Computed values

When a neutral germanium vacancy defect in Pt$_{2}$Cu$_{5}$Ge in Pbam (32-atom cell, chemical potentials of the pure elements) is calculated with PBEsol (remark: doubtful), the defect formation energy is 1.40 eV.
We ran HSE06 on a neutral niobium-on-zirconium antisite (site 3 of 3) in Zr$_{6}$NbMoC$_{8}$ in C2/m (48-atom cell, chemical potentials of the pure elements) (remark: doubtful: it includes the strain energy of another functional's geometry) and found that its defect formation energy is 0.62 eV.
When a neutral hafnium vacancy defect in LaHf$_{2}$Zn$_{9}$ in R$\bar{3}$m (36-atom cell, chemical potentials of the pure elements) is calculated with PET-OMat-S (machine-learned potential), the defect formation energy is 1.98 eV.
When a neutral zinc self-interstitial in La$_{2}$Zn$_{4}$Ga$_{3}$Sn in P$\bar{4}$m2 (30-atom cell, chemical potentials of the pure elements) is calculated with HSE06 (remark: doubtful: it includes the strain energy of another functional's geometry), the defect formation energy is 2.44 eV.
We ran LDA on a neutral Mg vacancy in MgLaGa2Al in I-4m2 (25-atom cell, from the pure elements) (remark: doubtful: it includes the strain energy of another functional's geometry) and found that its defect formation energy is 1.07 eV.
We ran PBEsol on a neutral iodine vacancy defect in Sr$_{2}$CuO$_{2}$ClI in I4mm (35-atom cell, chemical potentials of the pure elements) and found that its defect formation energy is 1.43 eV.
We ran LDA on a neutral Se vacancy (site 1 of 3) in Ga4Se3S in P-6m2 (48-atom cell, from the pure elements) (remark: doubtful: it includes the strain energy of another functional's geometry) and found that its defect formation energy is 2.87 eV.
We ran r²SCAN on a neutral N interstitial in Ag12InAl3 in P4/mmm (32-atom cell, from the pure elements) and found that its defect formation energy is 0.98 eV.